First-principles data

rev-vdW-DF2//r2SCAN+rVV10 gives the etch step (*Ge)2(*GeH)Ge(OH) + H2O(g) → (*Ge)2Ge(OH)2 + *GeH2 (H2O breaking the Ge-Ge dimer bond) on H-terminated Ge(100)-(2×1) (one H per dimer atom) (simulation box with 1.28 nm² in-plane area) (remark: not checked against measurements) an adsorption energy E_ads before reaction (negative = exothermic) of -0.47 eV and an E(product) − E(separated reactants) of -0.16 eV.
RPBE//r2SCAN+rVV10 predicts that the etch step *Ge + *OH + HCl(g) → *Ge-Cl + H2O(g) (HCl turning OH into H2O; once the site has reacted with 1 HCl) on bare (110)-oriented rutile GeO₂ surface (simulation box with 1.07 nm² in-plane area) (remark: not checked against measurements; sensitive to the slab's thickness) has an adsorption energy E_ads before reaction (negative = exothermic) of 0.08 eV, a ΔE (separated reactants → separated products) of 1.27 eV, a ΔE_rxn (separated reactants → separated products, best site found) of 0.63 eV and a reaction energy from separated reactants to adsorbed products of 0.11 eV.
RPBE//r2SCAN+rVV10 predicts that the reaction SiF4(g) → SiF3* + F* (dissociative adsorption) at neighbouring atoms of two dimers in one row (bare Si and bare Si) on otherwise H-covered Si(001) with a (2×1) reconstruction (slab model with a 2.36 nm² lateral cell) (remark: not checked against measurements) has an E_ads before reaction (negative = bound) of 0.19 eV and an energy of the product relative to the separated reactants of -1.69 eV.
r2SCAN+rVV10 predicts that the reaction O-H* + SiH2Cl2 → O-SiH2Cl* + HCl (first ligand exchange) on hydroxylated Al₂O₃(0001) of the α phase, with 5.1 terminal and 5.1 bridging OH groups per nm² (simulation box cross-sectional area: 1.37 nm2) (remark: not checked against measurements) has an adsorption energy E_ads of the reactant (negative = exothermic) of -0.57 eV, a ΔE_rxn (separated reactants → separated products) of -0.59 eV, a reaction energy from isolated reactants to adsorbed products (before desorption) of -0.77 eV and a desorption energy E_des of the gaseous product of 0.17 eV.
ωB97M-V//r2SCAN+rVV10 gives the reaction N-WCl4* + N2H4 → N-WCl3(NHNH2)* + HCl (co-reactant's ligand exchange; following N-H* + WCl5 → N-WCl4* + HCl; the grafted W is bonded to one N of the surface; one surface proton has also moved) on β-Si₃N₄(0001) with mixed NH₂ (6.0 per nm²) and NH (6.0 per nm²) termination (slab model with a 1.50 nm² lateral cell) (remark: not checked against measurements) an E_ads before reaction (negative = bound) of -1.09 eV, a ΔE_rxn from the separated reactants to the separated products of 0.57 eV, a reaction energy from separated reactants to separated products, best site found of 0.45 eV, a reaction energy from separated reactants to adsorbed products, before desorption of 0.19 eV and an E_des of the gaseous product of 0.37 eV.
HSE06-D3(BJ)//r2SCAN+rVV10 gives the ligand transfer F* + SiCl3(CH3) → Cl* + SiFCl2(CH3), which hands Cl to a top Mg atom (originally bonded to 5 F) on (110) MgF₂ surface (periodic surface cell, 1.58 nm² in area) (remark: not checked against measurements) an E_ads before reaction (negative = bound) of -1.01 eV and a reaction energy from the separated reactants to the adsorbed products, before desorption of -0.74 eV.
r2SCAN+rVV10 gives the reaction H2O(g) → OH* + H* (dissociative adsorption; OH goes to the In atom and H to the N atom) at two bonded surface atoms (bare In and bare N) on clean InN(112̄0) surface (slab model with a 1.40 nm² lateral cell) (remark: not checked against measurements) an E_ads before reaction (negative = bound) of -1.44 eV and an energy of the product relative to the separated reactants of -1.64 eV.
r2SCAN+rVV10 predicts that the etch step (*O)SiF3 + CH3F(g) → *OCH3 + SiF4(g) (CH3F breaking the last Si-O back bond; once the site has reacted with 1 HF) on (0001) face of alpha-quartz SiO₂ bearing 9.7 fluorine atoms per square nanometer (simulation box with 1.44 nm² in-plane area) (remark: not checked against measurements) has an adsorption energy E_ads before reaction (negative = exothermic) of -0.29 eV.
r2SCAN+rVV10 gives the reaction AlCl3(g) → AlCl2* + Cl* (dissociative adsorption; AlCl2 goes to the Al adatom and Cl to the Al rest atom) at an adatom and the nearest rest atom (bare Al and bare Al) on 2×2 Al adatom structure of clean AlN(0001) (slab model with a 1.00 nm² lateral cell) (remark: not checked against measurements) an E_ads before reaction (negative = bound) of -3.25 eV.
rev-vdW-DF2//r2SCAN+rVV10 gives the reaction O-H* + WF6 → O-WF5* + HF (first ligand exchange) on hexagonal La₂O₃(0001) hydroxylated to 10.0 OH/nm² (slab model with a 1.20 nm² lateral cell) (remark: not checked against measurements; a more strongly bound state lies off this path; other bonds change too) an E_ads before reaction (negative = bound) of -2.82 eV.
HSE06-D3(BJ)//r2SCAN+rVV10 predicts that the ligand transfer F* + Al(CH3)3 → CH3* + AlF(CH3)2, which hands CH3 to a top Hf atom (originally bonded to 6 F; already with 1 CH3 in place of as many F) on (100) HfF₄ surface (periodic surface cell, 1.52 nm² in area) (remark: not checked against measurements) has an E_ads before reaction (negative = bound) of -1.10 eV, a reaction energy from the separated reactants to the adsorbed products, before desorption of -1.25 eV and a ΔE_rxn (separated reactants → separated products, lowest-energy surface configuration found) of 0.44 eV.
r2SCAN+rVV10 predicts that the etch step Cl2(g) → Cl (on 1 Hf and 1 O) + Cl (on 2 Hf), with the surface's Hf-O formed, and Hf-O parted (Cl2 breaking its Cl-Cl bond) on clean m-HfO₂(001) (periodic surface cell, 1.06 nm² in area) (remark: not checked against measurements; the surface is metastable, as it has a lower form) has an E_ads before reaction (negative = bound) of -0.81 eV and an E(product) − E(separated reactants) of -1.99 eV.
rev-vdW-DF2//r2SCAN+rVV10 predicts that the reaction O-In(acac)2* + H2O → O-In(OH)(acac)* + Hacac (co-reactant's ligand exchange; following O-H* + In(acac)3 → O-In(acac)2* + Hacac; the grafted In is bonded to one O and one OH of the surface) on hydroxylated wurtzite ZnO(0001), with 5.6 bridging OH per nm² (1.08 nm² cell) (remark: not checked against measurements; the polar slab has an unscreened field) has an E_ads before reaction (negative = bound) of -1.04 eV, a ΔE_rxn from the separated reactants to the separated products of 0.60 eV, a reaction energy from separated reactants to separated products, best site found of 0.57 eV, a reaction energy from separated reactants to adsorbed products, before desorption of -0.22 eV and an E_des of the gaseous product of 0.81 eV.
r2SCAN+rVV10 gives the ligand transfer F* + Si(CH3)4 → CH3* + SiF(CH3)3, which hands CH3 to a top Sc atom (originally bonded to 6 F) on six-coordinated surface site of ScF₃(100) (periodic surface cell, 1.62 nm² in area) (remark: not checked against measurements) an E_ads before reaction (negative = bound) of -0.87 eV, a ΔE_rxn (separated reactants → separated products) of 1.17 eV, a reaction energy from the separated reactants to the adsorbed products, before desorption of 0.28 eV, a desorption energy (E_des) of the gas-phase product of 0.89 eV and a ΔE_rxn (separated reactants → separated products, lowest-energy surface configuration found) of 1.01 eV.
r2SCAN+rVV10 gives the reaction Ti(NMe2)4 → Ti(NMe2)3* + NMe2* (dissociative adsorption) on bare Ir(111) facet (slab model with a 1.02 nm² lateral cell) (remark: not checked against measurements) an E_ads before reaction (negative = bound) of -3.65 eV, an energy of the product relative to the separated reactants of -3.46 eV and a reaction energy ΔE, separated reactants → product, at the most favorable site found of -3.97 eV.
r2SCAN+rVV10 gives the etch step *Ga + *NH2 + HF(g) → *Ga-F + NH3(g) (HF turning NH2 into NH3; once the site has reacted with 1 HF) on (101̄0) face of GaN with one F adsorbed on each topmost Ga site and one H on each topmost N site (simulation box with 0.99 nm² in-plane area) (remark: not checked against measurements) an adsorption energy E_ads before reaction (negative = exothermic) of -0.65 eV, a ΔE (separated reactants → separated products) of -0.14 eV, a ΔE_rxn (separated reactants → separated products, best site found) of -0.48 eV and a reaction energy from separated reactants to adsorbed products of -0.86 eV.
HSE06-D3(BJ)//r2SCAN+rVV10 predicts that the reaction CH4(g) + H* → CH3* + H2(g) (exchange with a surface group; the two bonds swap partners) at a surface Si atom on H-saturated 3C-SiC(001) (2×1) surface (slab model with a 1.52 nm² lateral cell) (remark: not checked against measurements) has an E_ads before reaction (negative = bound) of -0.14 eV, a ΔE_rxn from the separated reactants to the separated products of 0.31 eV, a reaction energy from separated reactants to adsorbed products, before desorption of 0.26 eV and an E_des of the gaseous product of 0.05 eV.
r2SCAN+rVV10 gives the reaction SiCl4 → SiCl3* + Cl* (dissociative adsorption) on bare Cu(111) facet (slab model with a 0.88 nm² lateral cell) (remark: not checked against measurements) an E_ads before reaction (negative = bound) of -0.48 eV and an energy of the product relative to the separated reactants of -1.48 eV.
RPBE//r2SCAN+rVV10 gives the reaction Sn(NMe2)4 → Sn(NMe2)3* + NMe2* (dissociative adsorption) on bare monoclinic ZrO₂(1̄11) (simulation box cross-sectional area: 1.33 nm2) (remark: not checked against measurements) an adsorption energy E_ads of the reactant (negative = exothermic) of 0.32 eV, an energy of reaction from isolated reactants to product of 0.85 eV and a reaction energy from separated reactants to product at the most stable site found of -0.20 eV.
HSE06-D3(BJ)//r2SCAN+rVV10 gives the reaction O-H* + HfCp(NMe2)3 → O-Hf(C5H5)(NMe2)2* + HNMe2 (first ligand exchange) on amorphous InGaZnO₄ surface with 6.9 OH groups per square nanometer (simulation box cross-sectional area: 1.16 nm2) (remark: not checked against measurements; one patch of a glass that a learned potential made) an adsorption energy E_ads of the reactant (negative = exothermic) of -2.49 eV, a ΔE_rxn (separated reactants → separated products) of -1.72 eV, an overall reaction energy at the most favourable site found (isolated reactants → isolated products) of -2.48 eV, a reaction energy from isolated reactants to adsorbed products (before desorption) of -2.23 eV and a desorption energy E_des of the gaseous product of 0.52 eV.
HSE06-D3(BJ)//r2SCAN+rVV10 predicts that the ligand transfer F* + NbCl5 → Cl* + NbFCl4, which hands Cl to a top Zn atom (originally bonded to 5 F) on (110) ZnF₂ surface (periodic surface cell, 1.65 nm² in area) (remark: not checked against measurements) has an E_ads before reaction (negative = bound) of -1.61 eV, a reaction energy from the separated reactants to the adsorbed products, before desorption of -1.64 eV and a ΔE_rxn (separated reactants → separated products, lowest-energy surface configuration found) of -0.44 eV.
ωB97M-V//r2SCAN+rVV10 predicts that the reaction PH3(g) → PH2* + H* (dissociative adsorption; PH2 goes to the Ga atom and H to the As atom) at two bonded surface atoms (bare Ga and bare As) on clean GaAs(110), strained by +1.5% in its plane (1.39 nm² cell) (remark: not checked against measurements) has an E_ads before reaction (negative = bound) of -0.78 eV and an energy of the product relative to the separated reactants of -0.59 eV.
rev-vdW-DF2//r2SCAN+rVV10 predicts that the etch step *Ga + *PH2 + HBr(g) → *Ga-Br + PH3(g) (HBr turning PH2 into PH3; once the site has reacted with 2 HBr) on clean GaP(110) surface (periodic surface cell, 1.25 nm² in area) (remark: not checked against measurements) has an E_ads before reaction (negative = bound) of -0.49 eV, a ΔE_rxn (separated reactants → separated products) of 0.39 eV, an overall reaction energy at the most favorable site found, separated reactants to separated products of -0.89 eV and a reaction energy from the separated reactants to the adsorbed products, before desorption of -0.44 eV.
RPBE//r2SCAN+rVV10 predicts that the etch step *W + *OH + HF(g) → *W-F + H2O(g) (HF turning OH into H2O; once the site has reacted with 1 HF) on clean m-WO₃(001) (periodic surface cell, 1.08 nm² in area) (remark: not checked against measurements) has an E_ads before reaction (negative = bound) of -0.15 eV, a ΔE_rxn (separated reactants → separated products) of 1.35 eV, an overall reaction energy at the most favorable site found, separated reactants to separated products of -0.01 eV and a reaction energy from the separated reactants to the adsorbed products, before desorption of -0.10 eV.
r2SCAN+rVV10 predicts that the reaction TiCl4 → TiCl3* + Cl* (dissociative adsorption) on InAs(110) clean surface (slab model with a 1.57 nm² lateral cell) (remark: not checked against measurements) has an E_ads before reaction (negative = bound) of -1.04 eV and an energy of the product relative to the separated reactants of -1.08 eV.
r2SCAN+rVV10 predicts that the ligand transfer F* + Al(CH3)3 → CH3* + AlF(CH3)2, which hands CH3 to a top Al atom (originally bonded to 6 F; already with 1 CH3 in place of as many F) on 6-fold site of α-AlF₃(011̄2) (periodic surface cell, 1.92 nm² in area) (remark: not checked against measurements) has an E_ads before reaction (negative = bound) of -1.88 eV.
r2SCAN+rVV10 gives the reaction GeH4 → GeH3* + H* (dissociative adsorption) on bare Al(111) facet (slab model with a 1.10 nm² lateral cell) (remark: not checked against measurements) an E_ads before reaction (negative = bound) of -0.20 eV and an energy of the product relative to the separated reactants of -0.10 eV.
r2SCAN+rVV10 predicts that the etch step (*N)(*O)2Si(OH) + H2O(g) → (*N)(*O)Si(OH)2 + *OH (H2O breaking the Si-O back bond, with a neighbouring group of the surface as the proton's relay) on amorphous Si2N2O with 1.7 NH2, 3.4 OH and 3.4 NH per nm² (at the Si that starts bonded to O at 1.62, O at 1.63, O at 1.63 and N at 1.71 Å, whose 1.63 Å bond breaks, 1.18 nm² cell) (remark: not checked against measurements; one patch of a glass that a learned potential made; one site of one small amorphous model; the surface is metastable, as it has a lower form) has an adsorption energy E_ads before reaction (negative = exothermic) of -0.96 eV and a ΔE_rxn (separated reactants → product, best site found) of -0.34 eV.
rev-vdW-DF2//r2SCAN+rVV10 predicts that the etch step CH2F2(g) → CH2F (on 1 As) + F (on 1 Ga) (CH2F2 breaking its C-F bond) on bare In0.5Ga0.5As(110) (1.46 nm² cell) (remark: not checked against measurements; the alloy is an ordered stand-in) has an adsorption energy E_ads before reaction (negative = exothermic) of -0.30 eV and an E(product) − E(separated reactants) of -0.88 eV.
RPBE//r2SCAN+rVV10 gives the etch step *InF + F2(g) → *InF-F + F (on 1 P), where F is shared with In (F2 splitting its F-F bond; once the site has reacted with 1 F2) on clean InP(110) surface (periodic surface cell, 1.47 nm² in area) (remark: not checked against measurements) an E_ads before reaction (negative = bound) of -0.02 eV and an E(product) − E(separated reactants) of -5.17 eV.
HSE06-D3(BJ)//r2SCAN+rVV10 with a ωB97M-V cluster correction gives the etch step (*Ge)2SiCl2 + Cl(g) → (*Ge)SiCl3 + *Ge• (Cl• breaking the Si-Ge back bond, from the Si side; once the site has reacted with 1 Cl2) on Si₀.₅Ge₀.₅(100)-(2×1) surface, each dimer atom capped by one Cl (initial first coordination shell of one Si: Cl at 2.03, 2.09 Å and Ge at 2.37, 2.43 Å, in-plane cell area 1.22 nm²) (remark: not checked against measurements; includes the strain of a crowded layer; one random arrangement of the alloy; without the halogen atom's spin-orbit coupling) an E_ads before reaction (negative = bound) of -0.11 eV.
RPBE//r2SCAN+rVV10 predicts that the ligand transfer F* + SiCl4 → Cl* + SiFCl3, which hands Cl to a top Zr atom (originally bonded to 6 F; already with 2 Cl in place of as many F) on beta-ZrF₄ (100) (periodic surface cell, 1.54 nm² in area) (remark: not checked against measurements) has an E_ads before reaction (negative = bound) of 0.51 eV and a reaction energy from the separated reactants to the adsorbed products, before desorption of 1.53 eV.